## MoSeTe (P63mc), sheet, 4 layers
sX-LDA results
remark: doubtful
workfunction: 5.99 eV

## barium nickel silicide (BaNiSi) (Cmce), (001) facet, 11.3 Å film
HSE results
remark: doubtful: this k-mesh is coarse for a metal
workfunction: 3.82 eV

## hafnium titanium nitride (HfTi4N4) (I4/m), (001) facet, 4.2 Å film
EV93 results
workfunction: 2.20 eV

## Li2PtAl (F-43m), (110) surface, 10.6 Å film
HSE12s results
workfunction: 3.79 eV

## lithium ruthenium oxide (LiRuO3) (P2_1/m), (001) facet, 14.2 Å film
DFT-LDA results
workfunction: 6.17 eV

## Mg4Ag3Sn (R-3m), (11-20) surface, 4.7 Å film
HSE results
workfunction: 3.95 eV

## zinc niobium fluoride (ZnNbF6) (P312), (11-20) facet, 7.5 Å film
r²SCAN results
workfunction: 4.91 eV

## intermetallic Y5Ag(110) slab (P4/mmm), 10.0 Å film
HSE results
workfunction: 2.78 eV

## intermetallic Y3Cu2Al(110) slab (P4/mmm), 9.7 Å film
r²SCAN+D3(BJ)-ATM results
workfunction: 3.37 eV

## Ba5Zn4Ga (P4/mmm), (110) surface, 5.6 Å film
r²SCAN results
workfunction: 2.36 eV

## calcium copper oxide (CaCuO2) (Cmmm), (110) facet, 13.5 Å film
AM05 results
workfunction: 5.48 eV

## intermetallic Mg3VRh4(110) slab (P4/mmm), 4.3 Å film
GGA-PBEsol results
workfunction: 3.90 eV

## intermetallic Y3Cu(110) slab (P4/mmm), 4.9 Å film
r²SCAN+SOC results
workfunction: 2.84 eV

## palladium gold antimonide (Pd5Au2Sb) (I4/mmm), (100) facet, 10.2 Å film
r²SCAN results
workfunction: 4.84 eV

## Sc3RhGa3Si2 (P-62m), (10-10) surface, 22.6 Å film
HSE12 results
workfunction: 3.59 eV

## niobium sulfide (NbS2) (R3m), isolated sheet, 4 layers
GGA-PBEsol results
workfunction: 5.36 eV

## vanadium molybdenum carbide (V2Mo2C3) (C2/m), (001) facet, 5.1 Å film
mBEEF results
workfunction: 3.75 eV

## intermetallic Mg2Pd3Zn(110) slab (P4/mmm), 8.4 Å film
GGA-PBEsol results
workfunction: 4.16 eV

## intermetallic BaPtGa(001) slab (P2_13), 6.8 Å film
r²SCAN+rVV10+SOC results
workfunction: 2.86 eV

## intermetallic MgFe2(10-10) slab (P6_3/mmc), 4.1 Å film
r²SCAN+rVV10 results
workfunction: 3.93 eV

## intermetallic Pt2PdCu3(110) slab (P4/mmm), 7.7 Å film
r²SCAN+SOC results
workfunction: 5.17 eV

## niobium vanadium carbide (NbV2C2) (R-3m), (11-20) facet, 9.0 Å film
r²SCAN results
workfunction: 3.66 eV

## intermetallic IrRh3Cu3(0001) slab (P6_3/m), 8.6 Å film
optB88-vdW results
workfunction: 5.32 eV

## Ag2Sn (I4/mmm), (100) surface, 7.3 Å film
r²SCAN+SOC results
workfunction: 4.28 eV